When Zn2Ag2Cd3P4 (P-3m1) is calculated with PBEsol, the density of states within about 0.4 eV of the Fermi level is 0.247 states/eV per atom. When Ir2Co2Hf3Si5 (Pmm2) is calculated with BEEF-vdW, the density of states within about 0.4 eV of the Fermi level is 0.490 states/eV per atom. We ran r2SCAN on Ni3GeSe4 (Pc) and found that its density of states within about 0.4 eV of the Fermi level is 0.764 states/eV per atom and its energy relative to the I-42m order is 26.01 meV/atom. We ran HISS on Ga2Ru8TaZr5 (P2/m) (+2.4% biaxial strain parallel to (100), zero out-of-plane strain) and found that its density of states within about 0.4 eV of the Fermi level is 0.254 states/eV per atom. We ran r2SCAN on Cd2PbTe3 (C2/c) and found that its density of states within about 0.4 eV of the Fermi level is 0.143 states/eV per atom. We ran rev-vdW-DF2 on Ta2TiHfSi8 (P2) (strained +2.25% in shear between [001] and [010]) and found that its density of states within about 0.4 eV of the Fermi level is 0.282 states/eV per atom, its energy relative to the unstrained cell is 2.334 meV/atom and its shear stress is 2.204 GPa. We ran r²SCAN+rVV10 on TaHf3Se7Te (P3m1) and found that its density of states within about 0.4 eV of the Fermi level is 0.257 states/eV per atom. We ran r2SCAN on LTO lanthanum cuprate (ε_biax = +2% in the (001) plane) and found that its density of states within about 0.4 eV of the Fermi level is 0.138 states/eV per atom, its energy relative to the unstrained cell is 6.947 meV/atom and its mean in-plane stress, positive in tension is 3.156 GPa. When RuUB4 (Cmmm) (uniaxially strained by +3% along [001], zero transverse strain) is calculated with LDA, the density of states within about 0.4 eV of the Fermi level is 1.041 states/eV per atom. When AlSn5Co6 (Cmmm) (same cell size and shape as Co6Ga5Al) is calculated with HSE06, the density of states within about 0.4 eV of the Fermi level is 0.555 states/eV per atom. We ran AM05 on Mn2ScCaGe2 (P-3m1) (120° spin spiral) and found that its density of states within about 0.4 eV of the Fermi level is 0.855 states/eV per atom, its largest spin moment on one atom is 3.005 μB and its energy relative to the parallel start is 28.28 meV per Mn atom. We ran r²SCAN+rVV10 on C12H12Br4CuN2 (P-1) (ε_biax = -0.8% in the (100) plane) (remark: doubtful: a missing or small moment may come from starting with too little spin, or none) and found that its density of states within about 0.4 eV of the Fermi level is 0.087 states/eV per atom. When Ga3Al3Rh4Ir2 (Pmmm) is calculated with HSE12 (remark: doubtful: the average over energy may be far from the value at the Fermi level itself, and can even change the other way), the density of states within about 0.4 eV of the Fermi level is 0.195 states/eV per atom. When PtAu15 (P-6m2) is calculated with r2SCAN, the density of states within about 0.4 eV of the Fermi level is 0.309 states/eV per atom. We ran HSE12s+SOC on LaAuZn (Pnma) and found that its density of states within about 0.4 eV of the Fermi level is 0.562 states/eV per atom. We ran r²SCAN+SOC on Bi2In3AgAu3 (C2221) (same cell size and shape as Au3AgIn3Sb2) and found that its density of states within about 0.4 eV of the Fermi level is 0.327 states/eV per atom. When PtNi3La4O10 (P-1) is calculated with PBEsol, the density of states within about 0.4 eV of the Fermi level is 0.218 states/eV per atom, the spin polarisation near the Fermi level is -31.70 % and the largest spin moment on one atom is 1.264 μB. We ran HSE06 on Ni8RhTi2 (C2/m) and found that its density of states within about 0.4 eV of the Fermi level is 0.590 states/eV per atom. When In2Y4O (P21/m) (+2% biaxial strain parallel to (001), zero out-of-plane strain) is calculated with r2SCAN, the density of states within about 0.4 eV of the Fermi level is 0.525 states/eV per atom, the energy relative to the unstrained cell is 7.560 meV/atom and the mean in-plane stress, positive in tension is 2.335 GPa. When Mo2CoPtAl8 (R3) (-4.5% biaxial strain in the (10-10) plane) is calculated with r2SCAN, the density of states within about 0.4 eV of the Fermi level is 0.336 states/eV per atom, the energy relative to the unstrained cell is 58.20 meV/atom and the mean in-plane stress, positive in tension is -13.92 GPa. We ran PBEsol on SnSc8Ge3N2 (Amm2) and found that its density of states within about 0.4 eV of the Fermi level is 0.642 states/eV per atom. We ran MGGAC on Mg2Hg5Se7 (R-3m) and found that its density of states within about 0.4 eV of the Fermi level is 0.300 states/eV per atom. We ran r2SCAN on PtTiGe (P42/mmc) and found that its density of states within about 0.4 eV of the Fermi level is 0.610 states/eV per atom and its energy relative to the F-43m order is 332.9 meV/atom. When Pb6Pd2Ni2Ca (Amm2) is calculated with HISS, the density of states within about 0.4 eV of the Fermi level is 0.406 states/eV per atom. We ran r2SCAN on Sr6AlGaO2 (I4/mmm) and found that its density of states within about 0.4 eV of the Fermi level is 0.665 states/eV per atom. When Ti6O (P-31c) (ε_biax = +1.2% in the (10-10) plane) is calculated with r2SCAN, the density of states within about 0.4 eV of the Fermi level is 0.768 states/eV per atom, the energy relative to the unstrained cell is 1.737 meV/atom and the mean in-plane stress, positive in tension is 2.059 GPa. When Pd3Te8 (R-3) is calculated with PBEsol, the density of states within about 0.4 eV of the Fermi level is 0.506 states/eV per atom. When In2PAs (P-3m1) (P-3m1 order with 12% unlike pairs) is calculated with HSE06, the density of states within about 0.4 eV of the Fermi level is 0.257 states/eV per atom. When C2CuN2Se2 (P21/c) (same cell size and shape as C2HgN2Se2) is calculated with rVV10, the density of states within about 0.4 eV of the Fermi level is 0.441 states/eV per atom, the spin polarisation near the Fermi level is -5.89 % and the largest spin moment on one atom is 0.115 μB. When Ru4Nb4CN3 (Amm2) is calculated with HSE06, the density of states within about 0.4 eV of the Fermi level is 0.353 states/eV per atom. When CdHgSe2 (Fd-3m) is calculated with HSE06, the density of states within about 0.4 eV of the Fermi level is 0.313 states/eV per atom. We ran r2SCAN on Co3NiHf8 (P4/mmm) (ε_biax = +1.5% in the (001) plane) and found that its density of states within about 0.4 eV of the Fermi level is 0.832 states/eV per atom, its spin polarisation near the Fermi level is -3.40 %, its largest spin moment on one atom is 1.461 μB, its energy relative to the unstrained cell is 4.559 meV/atom and its mean in-plane stress, positive in tension is 2.558 GPa.